Cu$_{2}$Ag$_{2}$In (#8) was studied in r2SCAN+D4, where its volume equals 15.5 Å³/atom.
CoAgSn$_{2}$ (#164) was studied in r²SCAN, where its volume equals 19.6 Å³/atom.